{"formula": "tungsten disilicide", "sg": "No. 139", "case": "free-standing (001) slab, 0.78 nm thick,, atomic layers: 6, termination: Si on W (both faces), unrelaxed first interlayer spacing: 1.29 Å, temperature: 300 K, current direction: [110]", "xc": "PBEsol + non-self-consistent spin-orbit coupling on rescaled r²SCAN geometries", "remark": "not checked against measurements", "ballistic conductance per unit width G/W [G₀/nm]": 5.70, "ballistic conductance per unit cross-sectional area [×10¹⁵ S/m²]": 0.567, "per-area ballistic conductance ratio (G/A)/(G/A)_bulk": 4.30, "conductivity relative to bulk at the same constant relaxation time": 2.61}
{"formula": "hydroxylated monoclinic HfO2(-111) with 2.3 terminal and 2.3 bridging OH/nm²", "case": "reaction O-H* + Ru(EtCp)(dmpd) → O-Ru(EtCp)* + Hdmpd (first ligand exchange; dmpd = 2,4-dimethylpentadienyl), 1.31 nm² supercell", "xc": "ωB97M-V//r²SCAN+rVV10", "remark": "not checked against measurements", "adsorption energy before reaction (negative if bound) [eV]": -1.17, "E_rxn (separated products vs. separated reactants) [eV]": 1.22, "E_rxn at the most stable site found (separated products vs. separated reactants) [eV]": 0.04, "pre-desorption reaction energy, from separated reactants to adsorbed products [eV]": -0.40, "product desorption energy [eV]": 1.62}
{"formula": "gaseous WO2(OMe)⁺", "case": "singlet, cation of: methoxodioxotungsten", "xc": "ωB97X-D3(BJ)", "ZPE correction [eV]": 1.332, "harmonic wavenumber of the lowest-frequency vibration [cm⁻¹]": 52, "largest harmonic wavenumber [cm⁻¹]": 3206}
{"formula": "bare W(110) surface", "case": "reaction Hf(NEtMe)4 → C12H31HfN4* + H* (by C-H scission; Hf(NEtMe)4 = tetrakis(ethylmethylamido)hafnium) at a full inhibitor layer of (dimethylamino)trimethylsilane (bound by SiMe3(NMe2) → SiC5H14N* + ½ H2; 2.0 per nm²), surface cell area 1.48 nm²", "xc": "r²SCAN+rVV10", "remark": "the inhibitors move aside, over an unknown barrier", "qB(reacting W, TS) from Bader charge analysis [e]": 0.26, "qB(reacting C, TS) from Bader charge analysis [e]": -0.25, "qB(reacting H, TS) from Bader charge analysis [e]": -0.15}
{"formula": "amorphous SiO2 with 4.1 OH per nm²", "case": "reaction [C2H3O2]* + Ru(dmbd)(CO)3 → [C2H3O2]Ru(dmbd)(CO)2* + CO (Ru(dmbd)(CO)3 = tricarbonyl(2,3-dimethylbutadiene)ruthenium) at a full inhibitor layer of acetic acid (bound by AcOH + OH* → C2H3O2* + H2O; 3.4 per nm²), 1.45 nm² cell, gas at 10 Pa", "xc": "transition-state theory on HSE06-D3(BJ)//r²SCAN+rVV10", "remark": "not checked against measurements; an unconfirmed saddle; one patch of a glass that a learned potential made; the slab has a lower form; with estimated vibrations", "common logarithm of the net per-site reaction rate in s⁻¹ at 150 °C, competition from other reactions ignored": -13.1, "common logarithm of the net per-site reaction rate in s⁻¹ at 250 °C, competition from other reactions ignored": -10.7, "common logarithm of the net per-site reaction rate in s⁻¹ at 350 °C, competition from other reactions ignored": -9.0}
{"formula": "cadmium telluride", "sg": "No. 216", "case": "H in an interstitial site at the intrinsic (111) stacking fault, charge state +1", "xc": "r2SCAN", "Bader charge on H at the most stable fault site [e]": -0.23, "nearest-neighbour distance of H at the lowest-energy site in the fault [Å]": 1.672, "Q_Bader(H), far from the fault [e]": -0.24, "dNN(H) far from the fault [Å]": 1.673}
{"formula": "polar orthorhombic (Pca21) ZrO2 with Sc on 6.25% of the cation sites and compensating vacancies on 1.56% of the O sites", "case": "(001) film at +3% biaxial strain, one quasi-random Zr30Sc2O63 cell", "xc": "r²SCAN+rVV10", "CN_eff(Sc)": 5.7, "mean bond length around Sc [Å]": 2.142, "CN_eff(Zr)": 6.4, "mean bond length around Zr [Å]": 2.154, "CN_eff(O)": 3.2, "mean bond length around O [Å]": 2.154}
{"formula": "bond scission of adsorbed RhCl3 that gives RhCl2* and Cl* on rhodium (111)", "xc": "harmonic transition-state theory on r²SCAN+rVV10//rev-vdW-DF2", "remark": "the same calculation in rev-vdW-DF2 missed its lab check on barriers; it probably has a faster way to split; the saddle is mainly another motion than the bond's breaking; the slab's lower magnetic state isn't used", "decadic logarithm of the forward rate coefficient in s⁻¹ at 200 °C": 8.5, "decadic logarithm of the forward rate coefficient in s⁻¹ at 300 °C": 9.1, "decadic logarithm of the forward rate coefficient in s⁻¹ at 400 °C": 9.4, "log10 of the reverse rate constant in s⁻¹ at 300 °C, per site at unit coverages": 6.1, "log10 of the reactive sticking coefficient at 300 °C": 0.0}
{"formula": "wurtzite gallium(III) nitride", "sg": "No. 186", "case": "complex of B replacing Ga and B replacing Ga, charge +1, spin 1/2, about C1 symmetry, nucleus: N with 1 B at 1.64 Å and 3 Ga at 1.99 to 2.01 Å, 2.49 Å from the atom with the most spin", "xc": "HSE06", "¹⁴N A-tensor eigenvalue of smallest magnitude [MHz]": 12.7, "intermediate-magnitude principal value of the ¹⁴N hyperfine tensor [MHz]": 12.8, "A(¹⁴N) principal value (largest in magnitude) [MHz]": 25.3, "core-polarization correction to the ¹⁴N Fermi-contact hyperfine coupling [MHz]": -3.96}
{"formula": "amorphous InGaZnO4 of low density (4.75 g/cm³)", "case": "O atom (bonded to 2 In and 1 Ga; 3.03 Å from the defect) at interstitial H (charge -1; as H on metal; nearest metals In at 1.9 Å, In at 1.9 Å, Ga at 3.2 Å, Ga at 3.2 Å and Zn at 3.3 Å)", "xc": "HSE06 on r²SCAN geometries", "remark": "such values missed their lab check; a learned potential made the glass; usually not the lowest form at this charge; includes a lasting rearrangement of the glass", "C_Q (e²qQ/h) of ¹⁷O [MHz]": 4.63}
{"formula": "interstitial-type H defect near the interface of a monoclinic HfO2(001) layer on non-crystalline SiO2", "case": "distance to interface 2 = 3.4 Å, in a-SiO2, CN(O) = 1 at q = +1, CN(Si) = 1 at q = -1", "xc": "HSE06", "remark": "one site in one model; shallow levels aren't counted; its depth differs with its charge", "lowest-energy charge state with the Fermi level at the valence-band maximum of monoclinic HfO2 [e]": 1, "stable q for EF = CBM of monoclinic HfO2 [e]": -1}
{"formula": "otherwise H-terminated Si(110)", "case": "gain peak (mostly the Si-H stretch of SiH2 bonded to Ge and Si) in the infrared difference spectrum (after less before, reacting groups only, field normal to the surface, 20 cm-1 line width) of the step Si2H6(g) → Si2H5* + H* (at two bonded surface atoms (bare Ge and bare Ge)), 1.3 nm² surface cell", "xc": "r²SCAN+rVV10", "remark": "the product may have lower forms", "harmonic normal-mode frequency [cm⁻¹]": 2161}
{"formula": "silicon nitride wet-etch step in which water, aided by H3PO4, cleaves the Si-N bond of the model cluster Si(NH2)2F-N(SiH3)2 in aqueous solution", "case": "3 added explicit waters, c(etchant) = 1 mol/L, associative path instead of the lowest path located", "xc": "LC-ωPBE-D3(BJ)/SMD//B3LYP-D4", "remark": "this method missed its lab check; ωB97M-V's Si-N barriers are far below those from measured etch rates", "Gibbs energy of activation at 25 °C taken as the largest increase from the reactants or any preceding minimum [kJ mol⁻¹]": 46.0}
{"formula": "a free-standing (001) film of 6 cation layers cut from polar orthorhombic (Pca21) Hf0.5Zr0.5O2", "case": "polar axis c, Hf and Zr in alternate planes, with 1 × (3 O replaced by 2 N) on each face per 26 Å² cell, faces named by its polarization as cut", "xc": "r²SCAN+rVV10", "remark": "not checked against measurements; the film left that phase as it relaxed, and what it became depends on the search", "surface excess energy per unit area, averaged over the top and bottom surfaces and referenced to the crystal and free NH3 and H2O at 0 K [J/m2]": 5.363, "ΔE vs. bulk m-phase (P21/c) and free NH3 and H2O at 0 K [meV per cation]": 1514.6, "vacuum level difference between the polar faces (positive minus negative) [eV]": 0.22}
{"formula": "clean Si(001)-2×1 with one P atom at the nearest top-layer site of the same type, not bonded to the site", "case": "reaction AsH3(g) → AsH2* + H* (dissociative adsorption) at the two atoms of one dimer (bare Si and bare Si), 2.36 nm² supercell", "xc": "r²SCAN+rVV10", "bond distance of the new As-Si bond in the product state [Å]": 2.38, "bond distance of the new H-Si bond in the product state [Å]": 1.49}
{"formula": "α-AlF3(01-12) at the pentacoordinated surface site", "case": "reaction Al(HCOO)* + 2 F* → Al vacancy + AlF2(HCOO)(g) at a top Al atom (originally bonded to 5 F), 1.92 nm² supercell", "xc": "rev-vdW-DF2//r²SCAN+rVV10", "remark": "not checked against measurements", "energy required for desorption of the etch product [eV]": 5.47}